Calculated properties

| crystal | space group | case | method | remark | result |
|---|---|---|---|---|---|
| AuAgBr6 | P312 | - | DFT-PBEsol | - | volume 26.2 Å³ per atom |
| Hf₂MnFe₃ | R-3m | - | PET-OMat-S (machine-learned potential) | - | heat of formation -0.31 eV/atom |
| LiNaAl₂Se₄ | I-42m | keeping the LiAgAl₂Se₄ lattice | DFT-r2SCAN | - | bulk modulus 50 GPa |
| NiAuIn | Imma | +1.6% uniaxial strain parallel to [010] | MS-B86bl | - | density of states within about 0.2 eV of the Fermi energy 0.449 states/eV per atom |
| Sr2CoPd3Zn4 | P-4m2 | - | MS-PBEl | - | density of states within about 0.2 eV of the Fermi energy 0.459 states/eV per atom; degree of spin polarisation around EF -23.58 %; highest spin moment of any atom 1.700 μB |
| SrMg₂Hg₆ | Immm | biaxial ε∥ = +3.6%, (001) plane | DFT-r2SCAN | doubtful | strain-induced change in total energy 9.552 meV/atom |
| AuSbSn | R-3m | - | DFT-PBEsol | - | density of states within about 0.2 eV of the Fermi energy 0.393 states/eV per atom |
| C₄H₁₀N₄S₂ | P2₁/c | - | HSE06+D3 | - | volume 9.9 Å³ per atom |